one-shot HSE06 on r2SCAN+rVV10 orbitals and geometries predicts that a free-standing (001) film of 10 cation layers cut from rutile (P42/mnm) TiO2 (2×2 cell, with 4 × (O replaced by NH) on each face per 84 Å² cell) (remark: this method missed its lab check; sensitive to the arrangement of H; the k-mesh can miss a band edge) has an IP (bulk VBM, average of both sides) of 6.32 eV.
scalar-relativistic r2SCAN predicts that a free pair of neutral neon and cadmium atoms (lowest-energy state found, ratio of the interatomic potential to the unscreened nuclear repulsion) (remark: not checked against measurements) has a V(r)/[Z₁Z₂e²/(4πε₀r)] at a separation of 3 Å of 1.92e-05.
ωB97M-V/SMD//B3LYP-D4 with no outer waters gives the aqueous conversion of [WO2(HPO4)(OH)(H2O)2]⁻ (distorted octahedral, singlet, ligand bound by 1 phosphoryl O, protonated at phosphoryl O) to [WO2(HPO4)(OH)]⁻ (trigonal bipyramidal, singlet, ligand bound by 2 phosphoryl O, protonated at phosphoryl O) (balanced by liquid water; ligand, in any protonation state: phosphate) (remark: not checked against measurements) a standard Gibbs free energy change at 25 °C of -7.5 kJ mol⁻¹.
LAK ΔSCF on r2SCAN geometries predicts that an In atom (neighbours O at 2.13, 2.17, 2.17, 2.21 and 2.35 Å; nearest metal Zn at 3.06 Å; 2.86 Å from the defect) at interstitial H (charge +1; as a hydroxyl; nearest metals In at 2.6 Å, In at 2.6 Å, In at 2.7 Å, Ga at 2.8 Å and Ga at 2.8 Å) in low-density a-InGaZnO4 model with ρ = 5.53 g·cm⁻³ (remark: not checked against measurements; a learned potential made the glass; includes a lasting rearrangement of the glass; without the cell's charged background, about 0.2 eV higher per unit of positive charge) has an In 3d core-level binding energy shift relative to the In average in the defect-free film of 0.72 eV.
DFT (r2SCAN) gives an O atom (of a hydroxyl; neighbours In at 2.12 Å (which has 5 O), In at 2.23 Å (6 O), In at 2.25 Å (6 O); H at 0.984 Å; 0.98 Å from the defect) at interstitial H (charge -1; as a hydroxyl; nearest metals In at 2.6 Å, In at 2.6 Å, In at 2.6 Å, In at 2.8 Å and In at 3.1 Å) in amorphous In-Ga oxide (In:Ga = 3:1) (remark: such values missed their lab check; a learned potential made the glass; it may ionize in a larger cell; metals trap two of the electrons, and in HSE06 such forms are almost never as stable as charge +1; includes a lasting rearrangement of the glass) a ¹⁷O QCC (C_Q) of -6.11 MHz and an electric field gradient asymmetry parameter of 0.25.
harmonic transition-state theory on optB88-vdW//rev-vdW-DF2 predicts that H atom transfer from adsorbed Ti(C2H5)I3 to the Al-terminated Al3Ti(110) surface, leaving Ti(C2H4)I3* (remark: the same calculation in rev-vdW-DF2 missed its lab check on barriers; further bonds break past the saddle) has a log10 kf(200 °C) in s⁻¹ of 4.7, a log10 kf(300 °C) in s⁻¹ of 6.2, a log10 kf(400 °C) in s⁻¹ of 7.3 and a log10(k_rev/s⁻¹) at 300 °C, per site at unit coverages of 8.8.
r2SCAN with HSE06 band edges gives interstitial As in monoclinic Al7BN8 (No. 8) (atomically ordered alloy) (remark: a lower state may be missing; the host's gap may be too narrow) a charge-state transition level (1+/2+) referenced to the VBM of 2.52 eV, a charge-state transition level (1+/2+) under the CBM of 2.57 eV, a charge-state transition level (0/1+) referenced to the VBM of 3.00 eV, a charge-state transition level (0/1+) under the CBM of 2.09 eV, a charge-state transition level (1−/0) referenced to the VBM of 3.27 eV and a charge-state transition level (1−/0) under the CBM of 1.82 eV.
hybrid DFT (HSE06) gives O-site N in zincite (zinc(II) oxide) (charge +1, spin 1, about C1 symmetry, nucleus: Zn with 3 O at 1.93 to 1.96 Å and 1 N at 2.01 Å, 2.01 Å from the atom with the most spin, mean of 2 alike) (remark: this charge is never the stable one; the sign means little, as η is near 1) a zinc-67 nuclear quadrupole coupling constant (NQCC) of 11.1 MHz and an asymmetry parameter η of 0.92.
ωB97M-V/SMD//B3LYP-D4 gives Ge–Ge bond rupture on H₂O attack in aqueous medium (germanium represented by the cluster GeH(GeH3)F–GeH3) (model with 3 extra explicit waters, reacting associatively in pure water) (remark: this method missed its lab check; no saddle was found, so a constrained structure stands in for it) an electronic energy of the first transition state (Ge-O bond formation) relative to the separated reactants of -20.8 kJ mol⁻¹.
r2SCAN+rVV10 predicts that a C atom (bonded to H and 2 C, and to 3 Mo of the surface) of intact adsorbed CoCp2 on clean Mo(110) (adsorbed at an areal density of 0.89/nm²) (remark: partly dissociated, with a bond stretched by over 18%) has an internuclear distance of the carbon-hydrogen bond of 1.12 Å, a shortest C–C bond length of 1.47 Å, a length of the longest carbon–carbon bond of 1.52 Å, a smallest r(C–Mo) to a substrate atom of 2.32 Å, a maximum C–Mo bond distance to the substrate of 2.46 Å and a vertical offset Δz from the highest non-H atom of the pre-adsorption surface of 1.8 Å.
rev-vdW-DF2 predicts that the band of the symmetric Si-H stretch of SiH3 bonded to Si (one mode per cell) at the reacting site after the step Si2H6(g) → SiH3* + SiH3* (at the two atoms of one dimer (bare Si and bare Ge)) on Si(001)-(2×1) surface terminated with hydrogen except at the reaction site (slab model with a cell area of 2.4 nm²) (remark: the product may have lower forms) has a harmonic frequency of 2121 1/cm.
r2SCAN ΔSCF gives a pair made of interstitial H and interstitial H in 2H-tungsten diselenide (No. 194) (2H polytype, at the measured lattice, charge 0, atom: W with 6 Se at 2.50 to 2.53 Å, 4.9 Å from the defect) (remark: such values missed their lab check, which had only other elements) a W 4f core-level shift relative to the perfect crystal of -0.03 eV, a W 4f initial-state CLS vs. defect-free bulk of -0.03 eV and a screening contribution to the W 4f binding-energy shift with respect to the pristine crystal of 0.00 eV.
r2SCAN on HSE06 geometries gives a pair made of an O-site vacancy and an O-site vacancy in o-hafnium dioxide (No. 29) (charge -1, spin 1/2, on the O site with 4 Hf at a mean 2.18 Å and the O site with 4 Hf at a mean 2.18 Å, about C1 symmetry, nucleus: Hf with 6 O at 2.03 to 2.20 Å, 3.32 Å from the atom with the most spin) (remark: hardly checked against measurements for such a metal; this charge is never the stable one; the electron may be partly the host's own; the orbital term is left out, and may be large; the isotropic part lacks core polarization) an isotropic hyperfine coupling constant of ¹⁷⁷Hf of 17.8 MHz and a ¹⁷⁷Hf anisotropic hyperfine parameter b (A∥ = a + 2b) of 1.98 MHz.
ωB97M-V//r2SCAN+rVV10 gives H2O adsorbed on Si0.5Ge0.5(100) with OH on the Si and H on the Ge of each dimer, on alternate sides of the row (molecular adsorbate, areal density 0.82 nm⁻²) (remark: not checked against measurements; one random arrangement of the alloy) an adsorption energy E_ads (negative = exothermic) of -0.63 eV.
ωB97M-V//ωB97X-D3(BJ) predicts that gaseous WMe3 (name: trimethyltungsten) has a ground-state 2S + 1 value of 4.
HSE06-D3(BJ)//r2SCAN+rVV10 gives the reaction O-H* + Si(nPr)Cl3 → O-SiCl3* + C3H8 (first ligand exchange) on a-SiO2 surface, OH coverage 4.1 nm⁻² (1.45 nm² simulation cell) (remark: r2SCAN+rVV10 missed its lab check on barriers; one patch of a glass that a learned potential made) an Ea (relative to the adsorbed state) of 2.15 eV, a ΔE‡ measured from the infinitely separated reactants of 1.22 eV, an Ea,rev (from adsorbed products) of 3.03 eV and an overall kinetic barrier for reaction and desorption (largest cumulative climb between any state and a later one) of 2.15 eV.
DFT (r2SCAN) gives wurtzite Al0.67Sc0.33N with B on 8.33% of the cation sites ((0001) film at +2% biaxial strain, one quasi-random Al28Sc16B4N48 cell) (remark: the same calculation in r2SCAN+rVV10 missed its lab check) an ε∞ perpendicular to c of 5.13 and an εzz^∞ (z ∥ c) of 5.40.
DFT (r2SCAN) gives oxygen interstitial defect in a-Ga-Zn-O, Ga/Zn = 1/2 (site giving a peroxo group in the 0 state, bound through one O to two Zn at 1.92 and 2.08 Å and through the other to Ga at 1.88 Å and Zn at 2.03 Å, EF at the CB edge, μ_O taken from ½O2) (remark: a learned potential made the glass; not checked against measurements, and a related check on crystals missed; one site in one model) a charged-state formation energy (q = 0) of 0.82 eV.
PBE0-D3(BJ)//ωB97X-D3(BJ) predicts that the gas-phase dissociative ionization e⁻ + MgCpBr → MgBr⁺ + Cp + 2 e⁻ (remark: not checked against measurements) has a 0 K thermochemical threshold energy of 11.17 eV.
r2SCAN+rVV10 gives atomic Cl on AlN(0001) with a 3:1 mix of OH and H2O on the top-layer Al atoms (areal density of adsorbates: 1.00 nm⁻²) (remark: the slab has an unscreened polarization field; the surface is metastable, as it has a lower form; a bond of the surface opens) a net QTAIM charge of the adsorbate of -0.29 e, a vacuum level shift ΔE_vac due to adsorption of 0.50 eV and an absolute value of the Hirshfeld magnetic moment on the adsorbate of 0.61 μB.
r2SCAN+rVV10 on r2SCAN geometries predicts that an extra Ir atom in fluorosilicate glass (SiOF) with 7% F (charge 0, mean over cells' lowest sites) (remark: not checked against measurements; the glass is a bond-switching model) has a formation energy in the Ir-rich limit (bulk Ir reference) of 5.13 eV and a solution energy relative to a free Ir atom of -2.45 eV.
ωB97X-D3(BJ) predicts that gaseous Re(OH)2⁻ (quintet, anion of: dihydroxorhenium) has a vibrational zero-point energy of 0.656 eV, a lowest harmonic frequency of 131 1/cm and a highest normal-mode frequency (harmonic) of 3854 1/cm.
hybrid DFT (HSE06) predicts that normal Zr-O bond near the interface of a-ZrO2 on a-SiO2 (2.1 Å into the amorphous ZrO2 from interface 1, total charge 0, reaction: Zr-O + H2O → Zr-OH + H-O) (remark: one path at one site in one model; the bonds that change differ from those named; an end point may not be fully relaxed; may include a change elsewhere in the stack; the path dips below its end; not checked against measurements) has an EFS relative to neutral site + H2O(g) of 1.09 eV.
transition-state theory on r2SCAN+rVV10 gives one He atom in amorphous SiCN:H dielectric whose H atomic fraction is 21% (represented by Si46N32C26H28) (site: bottleneck of one cell, ring atoms: 10 Si, 6 C, 4 N, center to nearest atom of undisturbed glass: 1.73 Å, closest contact: He–H 1.93 Å) (remark: not checked against measurements; the glass is a bond-switching model; uncertain by an order of magnitude or more; a real film may be far more permeable) a base-10 logarithm of the gas permeability of that cell in mol/(m·s·Pa) at 25 °C in the dilute limit of -16.7, a base-10 logarithm of the gas permeability of that cell in mol/(m·s·Pa) at 200 °C in the dilute limit of -15.4 and a base-10 logarithm of the gas permeability of that cell in mol/(m·s·Pa) at 400 °C in the dilute limit of -14.6.